Q: What does harmonic transition-state theory on optB88-vdW//rev-vdW-DF2 give for the reaction MoCp2Cl2* + B* → MoCp2Cl* + BCl* on Mo(110) precovered with 24.0 B per nm² (1.75 nm² cell) (remark: the same calculation in rev-vdW-DF2 missed its lab check on clean surfaces' barriers; the search may have missed a lower arrangement of the layer; the path may rise further; only an estimate, as no saddle converged; may be too fast, as any rise to the separated fragments isn't counted)?
A: The log10 k_fwd (s⁻¹ per site, unit coverages) at 200 °C is 1.0, the log10 k_fwd (s⁻¹ per site, unit coverages) at 300 °C is 3.1 and the log10 k_fwd (s⁻¹ per site, unit coverages) at 400 °C is 4.6.

Task: estimate the harmonic transition-state theory on rev-vdW-DF2 result for CH3C(O)2CHC(CH)O* + O* -> CH3C(O)2CHC(C)O* + OH* on Rh (100) (remark: this method missed its lab check on barriers).
Answer: log10 k_fwd (s⁻¹ per site, unit coverages) at 200 °C 2.5, log10 k_fwd (s⁻¹ per site, unit coverages) at 300 °C 4.3, log10 k_fwd (s⁻¹ per site, unit coverages) at 400 °C 5.5 and log10 of the reverse rate constant in s⁻¹ at 300 °C, per site at unit coverages 3.3

Q: What does harmonic transition-state theory on rev-vdW-DF2 give for the reaction Co(EtCp)* + H* → Co* + EtCpH* on Co/Si-terminated CoSi2(110) (EtCpH: 1-ethylcyclopentadiene) (remark: this method missed its lab check on barriers)?
A: The log10 k_fwd (s⁻¹ per site, unit coverages) at 200 °C is 5.6, the log10 k_fwd (s⁻¹ per site, unit coverages) at 300 °C is 7.0, the log10 k_fwd (s⁻¹ per site, unit coverages) at 400 °C is 8.0 and the log10 of the reverse rate constant in s⁻¹ at 300 °C, per site at unit coverages is 4.2.

Task: estimate the harmonic transition-state theory on RPBE//rev-vdW-DF2 result for the reaction Al(N(CH3)2)2(iPr-amd)* → Al(N(CH3)2)(iPr-amd)* + N(CH3)2* on Al/Cu-terminated θ-CuAl2(101) (iPr-amd: N,N'-diisopropylacetamidinate) (remark: the reactant is unbound in this method, so this means little).
Answer: log10 of the forward rate constant in s⁻¹ at 200 °C 10.0, log10 of the forward rate constant in s⁻¹ at 300 °C 10.5 and log10 of the forward rate constant in s⁻¹ at 400 °C 10.9

Task: estimate the harmonic transition-state theory on optB88-vdW//rev-vdW-DF2 result for the reaction Al(CH3CH(CH2)CH3)2F* → Al(CH3CH(CH2)CH3)2* + F* on Al-terminated D023-ZrAl3(110) (remark: the same calculation in rev-vdW-DF2 missed its lab check on barriers).
Answer: log10 of the forward rate constant in s⁻¹ at 200 °C 8.7, log10 of the forward rate constant in s⁻¹ at 300 °C 9.5, log10 of the forward rate constant in s⁻¹ at 400 °C 10.0, log10 of the reverse rate constant in s⁻¹ at 300 °C, per site at unit coverages 10.8 and log10 of the reactive sticking coefficient at 300 °C 0.0

Q: What does harmonic transition-state theory on r²SCAN+rVV10//rev-vdW-DF2 give for the dissociation of adsorbed CH2C(O)CHC(CH2)O into adsorbed CH2C(O)CHC(CH)O and H on the Al/Ru-terminated RuAl(110) surface (remark: the same calculation in rev-vdW-DF2 missed its lab check on barriers; the slab's lower magnetic state isn't used)?
A: The log10 of the forward rate constant in s⁻¹ at 200 °C is 12.2, the log10 of the forward rate constant in s⁻¹ at 300 °C is 12.4, the log10 of the forward rate constant in s⁻¹ at 400 °C is 12.5 and the log10 of the reverse rate constant in s⁻¹ at 300 °C, per site at unit coverages is 8.1.

Q: What does harmonic transition-state theory on optB88-vdW//rev-vdW-DF2 give for the decomposition of CH3CH(CH3)NCHCH* into CH3CH(CH2)NCHCH* and H* over Ni/Si-terminated NiSi(010) (lattice constants ordered b < a < c) (remark: the same calculation in rev-vdW-DF2 missed its lab check on barriers)?
A: The log10 of the forward rate constant in s⁻¹ at 200 °C is 1.9, the log10 of the forward rate constant in s⁻¹ at 300 °C is 3.7, the log10 of the forward rate constant in s⁻¹ at 400 °C is 4.9 and the log10 of the reverse rate constant in s⁻¹ at 300 °C, per site at unit coverages is 0.2.

Q: What does harmonic transition-state theory on rev-vdW-DF2 give for the reaction Ir(EtCp)(cod)* + O* → Ir(cyclo[CCH2CH2CHCHCH2CH2CH])(EtCp)* + OH* on Ir(100) (cod: 1,5-cyclooctadiene) (remark: this method missed its lab check on barriers; a lower minimum lies just before the saddle)?
A: The log10 k_fwd (s⁻¹ per site, unit coverages) at 200 °C is -5.8, the log10 k_fwd (s⁻¹ per site, unit coverages) at 300 °C is -2.5 and the log10 k_fwd (s⁻¹ per site, unit coverages) at 400 °C is -0.2.

Task: estimate the harmonic transition-state theory on rev-vdW-DF2 result for N2H4* dissociating to NH2NH* + H* on Ru(10-15) at 1.2 chd/nm² (1.69 nm² cell, chd: 1,3-cyclohexadiene) (remark: this method missed its lab check on clean surfaces' barriers).
Answer: log10 of the forward rate constant in s⁻¹ at 200 °C 8.2, log10 of the forward rate constant in s⁻¹ at 300 °C 9.1, log10 of the forward rate constant in s⁻¹ at 400 °C 9.7 and log10 of the reverse rate constant in s⁻¹ at 300 °C, per site at unit coverages 1.5

Q: What does harmonic transition-state theory on optB88-vdW//rev-vdW-DF2 give for the reaction Ni(tmeda)Cl* + Al(CH3)3Cl* → Ni(tmeda)(CH3)Cl* + Al(CH3)2Cl* on Al-terminated Ni2Al3(10-11) (tmeda: tetramethylethylenediamine) (remark: the same calculation in rev-vdW-DF2 missed its lab check on barriers)?
A: The log10 k_fwd (s⁻¹ per site, unit coverages) at 200 °C is 1.3, the log10 k_fwd (s⁻¹ per site, unit coverages) at 300 °C is 3.2 and the log10 k_fwd (s⁻¹ per site, unit coverages) at 400 °C is 4.6.

Q: What does harmonic transition-state theory on r²SCAN+rVV10//rev-vdW-DF2 give for the reaction Ti(CH3)2* → Ti(CH3)* + CH3* on Si-terminated C49-TiSi2(021) (axes a < c < b) (remark: the same calculation in rev-vdW-DF2 missed its lab check on barriers; a bond is so stretched that an adsorbate may be little more than its pieces)?
A: The log10 of the forward rate constant in s⁻¹ at 200 °C is 12.4, the log10 of the forward rate constant in s⁻¹ at 300 °C is 12.5 and the log10 of the forward rate constant in s⁻¹ at 400 °C is 12.5.

Q: What does harmonic transition-state theory on r²SCAN+rVV10//rev-vdW-DF2 give for the dissociation of SiH3N(CH3)2* into N(CH3)2* and SiH3* on the Si-terminated NbSi2(10-12) slab precovered by CH3O at 3.9 per nm² (1.53 nm² cell) (remark: the same calculation in rev-vdW-DF2 missed its lab check on clean surfaces' barriers; an adsorbed state may be short-lived; only an estimate, as no saddle converged; may be too fast, as any rise to the separated fragments isn't counted; further bonds break past the saddle)?
A: The log10 of the forward rate constant in s⁻¹ at 200 °C is 12.9, the log10 of the forward rate constant in s⁻¹ at 300 °C is 12.9 and the log10 of the forward rate constant in s⁻¹ at 400 °C is 12.9.

Task: estimate the harmonic transition-state theory on RPBE//rev-vdW-DF2 result for the reaction RhF6* → RhF5* + F* on Si-terminated MnP-type RhSi(011) (axes b < a < c) precovered with 12.6 H per nm² (1.58 nm² cell) (remark: it may split as it lands; may be too fast, as any rise to the separated fragments isn't counted).
Answer: log10 of the forward rate constant in s⁻¹ at 200 °C 11.7, log10 of the forward rate constant in s⁻¹ at 300 °C 11.8 and log10 of the forward rate constant in s⁻¹ at 400 °C 12.0

Task: estimate the harmonic transition-state theory on r²SCAN+rVV10//rev-vdW-DF2 result for the reaction Al(C2H5)2(Cp)* → Al(C2H5)2* + (Cp)* on Al-terminated NiAl(100) (remark: the same calculation in rev-vdW-DF2 missed its lab check on barriers; an adsorbate's ring lies on the surface, and has nearly left its metal; no saddle was found on the path).
Answer: log10 of the forward rate constant in s⁻¹ at 200 °C 11.8, log10 of the forward rate constant in s⁻¹ at 300 °C 12.4 and log10 of the forward rate constant in s⁻¹ at 400 °C 12.7

Q: What does harmonic transition-state theory on r²SCAN+rVV10//rev-vdW-DF2 give for the splitting of CCHCHCCHC* into CHCHCCHC* + C* on Mo/Si mixed-terminated MoSi2(110) (tetragonal phase) (remark: the same calculation in rev-vdW-DF2 missed its lab check on barriers; the barrier may be too low, as DFT didn't follow the whole path)?
A: The log10 of the forward rate constant in s⁻¹ at 200 °C is -4.1, the log10 of the forward rate constant in s⁻¹ at 300 °C is -1.1, the log10 of the forward rate constant in s⁻¹ at 400 °C is 1.0 and the log10 of the reverse rate constant in s⁻¹ at 300 °C, per site at unit coverages is 1.5.

Task: estimate the harmonic transition-state theory on rev-vdW-DF2 result for the SiH3N(CH3)2* → SiH2N(CH3)2* + H* step on Si-terminated TaSi2(10-12) at a CH3O precoverage of 7.9 nm⁻² (1.53 nm² cell) (remark: this method missed its lab check on clean surfaces' barriers; the surface itself rearranges; the layer rearranges into a lower form than its reference; an adsorbed state may be short-lived; it may split as it lands; the layer has a lower arrangement that the search missed; counts from the reactant's rearranged layer; the top may be too high, as its layer is in a higher form than the reactant's; the search may have missed a lower arrangement of the layer; may include a further rebuilding of the surface; may be too fast, as any rise to the separated fragments isn't counted).
Answer: log10 of the forward rate constant in s⁻¹ at 200 °C -1.9, log10 of the forward rate constant in s⁻¹ at 300 °C 0.1 and log10 of the forward rate constant in s⁻¹ at 400 °C 1.5